Q: What does r²SCAN on r²SCAN+rVV10 geometries give for intact adsorbed benzotriazole on α-cristobalite SiO2 (101) with silanol number αOH = 4.9 nm⁻² (single silanols) (coverage 0.61 per nm²)?
A: The E_vac(with adsorbate) − E_vac(without adsorbate) is -0.35 eV.

Task: estimate the r²SCAN on r²SCAN+rVV10 geometries result for reacted C2H4 (turned into C2H5 (with H from the slab, on Si)) on fully H-covered Si(110) (one terminal H per top Si) (coverage 0.80 per nm²) (remark: other products may be lower).
Answer: E_vac(with adsorbate) − E_vac(without adsorbate) -0.16 eV

Q: What does r²SCAN on r²SCAN+rVV10 geometries give for the adsorbed product of the step O-GaMe2* + H2O → O-GaMe(OH)* + CH4 (earlier: GaMe3 binds at O-H and loses Me as CH4) on amorphous InGaZnO4 surface with OH at an areal density of 6.9 nm⁻² (coverage 0.86 per nm²) (remark: one small patch, and a learned potential made the glass; the surface is metastable, as it has a lower form; the product may have lower forms)?
A: The E_vac(with adsorbate) − E_vac(without adsorbate) is -0.31 eV.

Task: estimate the r²SCAN on r²SCAN+rVV10 geometries result for intact adsorbed InCl3 on hydroxyl-covered (0001) face of alpha-Al2O3 bearing 15.3 bridged OH groups per square nanometre (coverage 0.73 per nm²).
Answer: E_vac(with adsorbate) − E_vac(without adsorbate) 1.90 eV

Q: What does r²SCAN on r²SCAN+rVV10 geometries give for reacted HF (split into F (on Hf) and H (on O)) on fluorinated (001) surface of monoclinic HfO2 with a bridging F coverage of 7.6 nm⁻² (coverage 0.95 per nm²) (remark: one of several forms of this termination; the surface is metastable, as it has a lower form; other products may be lower)?
A: The E_vac(with adsorbate) − E_vac(without adsorbate) is 0.05 eV.

Task: estimate the r²SCAN on r²SCAN+rVV10 geometries result for intact adsorbed NH3 on bare MgO(100) (coverage 0.71 per nm²).
Answer: E_vac(with adsorbate) − E_vac(without adsorbate) -0.49 eV

Q: What does r²SCAN on r²SCAN+rVV10 geometries give for reacted F2 (split into F (on P) and F (on In)) on clean (110) surface of InP (coverage 0.68 per nm²) (remark: other products may be lower)?
A: The E_vac(with adsorbate) − E_vac(without adsorbate) is 0.40 eV.

Q: What does r²SCAN on r²SCAN+rVV10 geometries give for the adsorbed product of the step N-H* + HfCl4 → N-HfCl3* + HCl on a-Si3N4 surface at coverages of 4.3 nm⁻² for NH2 and 4.3 nm⁻² for NH (coverage 0.86 per nm²) (remark: one small patch, and a learned potential made the glass; the surface is metastable, as it has a lower form; the product may have lower forms)?
A: The E_vac(with adsorbate) − E_vac(without adsorbate) is 1.38 eV.

Q: What does r²SCAN on r²SCAN+rVV10 geometries give for reacted HCl (split into Cl (with no bond to the surface) and H (on N)) on amorphous Si2N2O with 1.7 NH2, 3.4 OH and 3.4 NH per nm² (coverage 0.85 per nm²) (remark: one small patch, and a learned potential made the glass; the surface is metastable, as it has a lower form; other products may be lower)?
A: The E_vac(with adsorbate) − E_vac(without adsorbate) is 0.97 eV.

Task: estimate the r²SCAN on r²SCAN+rVV10 geometries result for reacted acetic acid (split into C2H3O2 (with no bond to the surface) and H (on N)) on AlN(0001) slab with a mixed top termination of 75% Al–NH2 and 25% Al–NH3 (coverage 1.00 per nm²) (remark: the slab has an unscreened polarization field; other products may be lower).
Answer: E_vac(with adsorbate) − E_vac(without adsorbate) 0.85 eV

Task: estimate the r²SCAN on r²SCAN+rVV10 geometries result for the adsorbed product of the step O-H* + O-Hf(NMe2)3* → (O)2Hf(NMe2)2* + HNMe2 (earlier: Hf(NMe2)4 binds at O-H and loses NMe2 as HNMe2) on hydroxyl-terminated hexagonal La2O3(0001) with a surface OH density of 10.0 nm⁻² (coverage 0.83 per nm²) (remark: one of several forms of this termination; the surface is metastable, as it has a lower form; the product may have lower forms).
Answer: E_vac(with adsorbate) − E_vac(without adsorbate) 0.72 eV

Q: What does r²SCAN on r²SCAN+rVV10 geometries give for the adsorbed product of the step Si-H* + HfCl4 → Si-HfCl3* + HCl on Si0.5Ge0.5(100)-(2×1), with one H on each dimer atom (coverage 0.82 per nm²) (remark: one random arrangement of the alloy; the product may have lower forms)?
A: The E_vac(with adsorbate) − E_vac(without adsorbate) is 0.12 eV.

Task: estimate the r²SCAN on r²SCAN+rVV10 geometries result for reacted InMe3 (split into C2H6In (on As) and CH3 (on Ga)) on clean (110) surface of GaAs (coverage 0.74 per nm²) (remark: other products may be lower).
Answer: E_vac(with adsorbate) − E_vac(without adsorbate) -0.44 eV

Task: estimate the r²SCAN on r²SCAN+rVV10 geometries result for reacted SiH2I2 (split into H2ISi (on Ge) and I (on Ge)) on bare Ge(100), with buckled dimers (p(2×2)) (coverage 0.78 per nm²) (remark: other products may be lower).
Answer: E_vac(with adsorbate) − E_vac(without adsorbate) -0.09 eV